Simulation summary

## CuInBr$_4$ (copper indium bromide) in P$\bar{4}$2c
r²SCAN+rVV10 results
electron DOS effective mass: 0.37 m0
300 K effective density of conduction-band states N$_C$: 5.7e+18 per cm³
energy separation between the two lowest conduction bands: 0.67 eV
hole eff. mass: 6.2 m0
effective hole mass for density of states calculations: 10 m0
effective density of states for holes at T = 300 K: 7.9e+20 per cm³

## BaPdTe (barium palladium telluride) in P6$_3$/mmc
r²SCAN+rVV10 results
ΔE$_f$: -1.36 eV/atom

## La$_2$MgPd$_4$Sb$_3$ (lanthanum magnesium palladium antimonide) in P$\bar{4}$m2
r2SCAN results
bulk elastic modulus: 96 GPa

## NiPO4 in C2
r²SCAN+U results
ħω_p: 0.79 eV
RMS Fermi velocity: 1.68 ×10⁵ m/s
electrical resistivity times electron MFP: 137 ×10⁻¹⁶ Ω m²
minimum plasma frequency: 0.47 eV
highest plasma frequency ω$_p$ in any direction: 0.94 eV
ρ$_{0λ}$ along the best axis: 103 ×10⁻¹⁶ Ω m²

## PrRh2Ge2 in I4/mmm
r2SCAN results
R(450 nm): 42 %
R(550 nm): 44 %
R(633 nm): 50 %
R(650 nm): 51 %

## AgIr(SO$_4$)$_2$ in C2/m
HSE06 results
theoretical E$_g$ (direct): 3.64 eV
theoretical SOC-corrected band gap: 3.64 eV
theoretical lowest direct energy gap with spin–orbit effects: 3.64 eV

## Sc$_6$IrGe$_2$ (scandium iridium germanide) in P$\bar{6}$2m
r2SCAN results
magnetic moment per atom: 0.18 Bohr magnetons per atom

## Zr2PtGe in P21/m
r2SCAN results
d$_{NN}$(Pt–Ge): 2.63 Å
d$_{NN}$(Zr–Pt): 2.75 Å
d$_{NN}$(Zr–Ge): 2.79 Å